DFT results

* NbTiGe₄ (space group C2), scandium atom occupying a titanium lattice site, 1/5 substitution: PBE density of states within about 0.4 eV of the Fermi level 0.485 states/eV per atom
* Si₁₀C₈SnGe (space group P1): PBE density of states within about 0.4 eV of the Fermi level 0.094 states/eV per atom, energy of mixing from Si5C4Ge and Si5C4Sn in the Cm structure 1.927 meV/atom
* W2MoSi6 (space group Fmmm), neutral Si vacancy (next to 3 Mo, 5 Si and 2 W), 27-atom cell: optB88-vdW density of states within about 0.4 eV of the Fermi level 0.342 states/eV per atom
* Pt₃NiSi₄ (space group Pm), arsenic atom occupying a silicon lattice site (next to 1 Ni, 5 Pt and 2 Si), As doping level: 25%: r2SCAN+rVV10 density of states within about 0.4 eV of the Fermi level 0.314 states/eV per atom
* Ta4C3 (space group R3m), neutral C vacancy (site 3 of 3), 28-atom cell: PBE+rVV10L density of states within about 0.4 eV of the Fermi level 0.326 states/eV per atom
* Al₉Nb₃Ti₄ (space group P4/mmm), neutral aluminum-on-titanium antisite defect (site 2 of 3), supercell size: 32 atoms: PBEsol density of states within about 0.4 eV of the Fermi level 0.613 states/eV per atom
* Nb₅Ta₃N₈ (space group Pm), neutral nitrogen vacancy (site 3 of 4), supercell size: 32 atoms: LDA density of states within about 0.4 eV of the Fermi level 0.279 states/eV per atom
* Hf2ZrCN2 (space group I4/mmm), Mo substituting for Zr, 1 in 5: PBE density of states within about 0.4 eV of the Fermi level 0.256 states/eV per atom
* Cr₂W₂P₃N (space group P3m1): PBE density of states within about 0.4 eV of the Fermi level 0.699 states/eV per atom, spin polarisation near the Fermi level 3.66 %, largest spin moment on one atom 1.865 μB
* NbTaC (space group P3m1), hafnium atom occupying a niobium lattice site, Hf doping level: 25%: AM05 density of states within about 0.4 eV of the Fermi level 0.432 states/eV per atom
* Al₄NiCoRu₂ (space group R-3m): PW91 density of states within about 0.4 eV of the Fermi level 0.237 states/eV per atom
* MnP-type NiGe: LDA density of states within about 0.4 eV of the Fermi level 0.302 states/eV per atom
* Nb3CN2 (space group P-6m2), Hf substituting for Nb (next to 3 C and 3 N), 1 in 12: PBEsol density of states within about 0.4 eV of the Fermi level 0.429 states/eV per atom
* NiRuSi₄ (space group P4/mmm): PBE density of states within about 0.4 eV of the Fermi level 0.360 states/eV per atom
* Si3C (space group P-4m2), neutral O interstitial, 32-atom cell: r2SCAN density of states within about 0.4 eV of the Fermi level 0.119 states/eV per atom
* Zr6GaTe2 (space group P-62m): SCAN (remark: doubtful) density of states within about 0.4 eV of the Fermi level 0.655 states/eV per atom
* Zr₂Hf₃C₅ (space group C2/m): PBE density of states within about 0.4 eV of the Fermi level 0.154 states/eV per atom
* MoN (space group P6₃/mmc): PBEsol density of states within about 0.4 eV of the Fermi level 0.409 states/eV per atom
* Ag (space group Im-3m): PBEsol (remark: doubtful) density of states within about 0.4 eV of the Fermi level 0.283 states/eV per atom
* WNbO₄ (space group P-42₁m): PBEsol density of states within about 0.4 eV of the Fermi level 0.383 states/eV per atom
* ScTh₃ (space group Pm-3m): r2SCAN (remark: doubtful) density of states within about 0.4 eV of the Fermi level 1.466 states/eV per atom, energy of mixing from Th and Sc in the Fm-3m structure 46.72 meV/atom
* W₃TaS₇Se (space group P3m1): GFN1-xTB (tight binding) density of states within about 0.4 eV of the Fermi level 0.243 states/eV per atom
* TiNbAl6 (space group P4/mmm): TPSS density of states within about 0.4 eV of the Fermi level 0.325 states/eV per atom
* MoSiO₄ (space group Cmmm), fluorine atom occupying an oxygen lattice site (next to 1 Si), F doping level: 12.5%: PBE (remark: doubtful: the cells may differ in a second way, such as a distortion that only some of them made, so their differences needn't come from the stated change) density of states within about 0.4 eV of the Fermi level 0.235 states/eV per atom